1. gaseous Sc(Me-amd)3, Me-amd: N,N'-dimethylacetamidinate: PBE0-D3(BJ) shortest bond length from the central Sc to a ligand N atom 2.188 Å, maximum Sc-N bond length (center to ligand) 2.191 Å, IAO atomic charge at the Sc centre 1.37 e, atoms-in-molecules (AIM) charge of the central Sc 2.11 e